Task: estimate the PET-OMAD-S+D3(BJ) (machine-learned potential) result for rhombohedral GaBP₂ (R3m, no. 160) (under biaxial strain of +1% in the (0001) plane).
Answer: strain energy 2.294 meV per atom and average of the two in-plane principal stresses (tension taken as positive) 2.318 GPa

Q: What does PET-OMat-S (machine-learned potential) give for monoclinic ordered In₀.₇₅Ga₀.₂₅As₀.₇₅Sb₀.₂₅ (Pm, no. 6) ([001] axis strained uniaxially by -0.75%)?
A: The strain energy is 0.346 meV per atom and the applied uniaxial stress (σ > 0 for tension) is -0.494 GPa.

Task: estimate the r²SCAN result for rhombohedral ordered Sn₀.₂Ge₀.₈S₀.₂Se₀.₈ (R3m, no. 160) ([0001] axis strained uniaxially by -2%).
Answer: strain energy 0.461 meV per atom and applied uniaxial stress (σ > 0 for tension) -0.325 GPa

Task: estimate the r²SCAN result for In2PAs (P3m1) (+2.4% biaxial strain in the (0001) plane).
Answer: strain energy 12.57 meV per atom and average of the two in-plane principal stresses (tension taken as positive) 2.982 GPa

Q: What does MACE-MPA-0 (machine-learned potential) give for LiNbO3-type ZnTiO3 (R3c) (+3% biaxial strain in the (0001) plane)?
A: The strain energy is 20.05 meV per atom and the average of the two in-plane principal stresses (tension taken as positive) is 9.877 GPa.

Task: estimate the PET-MAD-S 1.6 (machine-learned potential) result for beta-HfMo₂O₈ ((001) in-plane biaxial strain of +2%, no out-of-plane cell relaxation).
Answer: strain energy 8.051 meV per atom and average of the two in-plane principal stresses (tension taken as positive) 4.775 GPa

Q: What does GGA-PBEsol give for tetragonal Ag₂ZnGeTe₄ (I4̄, no. 82) (+1.2% shear deformation between [100] and [001])?
A: The strain energy is 0.310 meV per atom and the shearing stress is 0.280 GPa.

Q: What does WC give for delafossite CuInO₂ (+2.4% shear deformation between [0001] and [11̄00])?
A: The strain energy is 0.345 meV per atom and the shearing stress is 0.328 GPa.

Q: What does PET-MAD-S 1.6 (machine-learned potential) give for Cu2AlBSe4 (I-4) (-3% uniaxial strain along [001])?
A: The strain energy is 3.318 meV per atom and the applied uniaxial stress (σ > 0 for tension) is -1.789 GPa.

Q: What does GFN1-xTB (tight binding) give for monoclinic Ag₂HgCl₂Br₂ (C2, no. 5) (+2.25% shear deformation between [001] and [010])?
A: The strain energy is 0.210 meV per atom and the shearing stress is 0.089 GPa.

Task: estimate the rigid-ion Morse (force field) result for SrCu2O2 (I41/amd) (-1.6% uniaxial strain along [110]) (remark: doubtful: it relaxed to a cell whose proportions differ from the given one's by over 8%).
Answer: strain energy 0.528 meV per atom and applied uniaxial stress (σ > 0 for tension) -0.768 GPa

Task: estimate the WC result for hafnon (HfSiO₄) (under biaxial strain of +2% in the (100) plane).
Answer: strain energy 14.19 meV per atom and average of the two in-plane principal stresses (tension taken as positive) 10.25 GPa